First-principles data

According to DFT-r2SCAN, a Ga atom (bonded to 4 O; 2.12 Å from the defect) at an O vacancy (charge +2; the missing O was bonded to 1 In and 2 Ga; nearest metals Ga at 2.1 Å, Ga at 2.3 Å, In at 2.4 Å, Ga at 3.1 Å and Ga at 3.2 Å) in In-Ga-O in the amorphous phase (In:Ga at. ratio 1:5) (remark: such values missed their lab check; a learned potential made the glass; includes a lasting rearrangement of the glass) has a C_Q(⁷¹Ga) of 29.5 MHz and an asymmetry ηQ of the quadrupole coupling tensor of 0.70.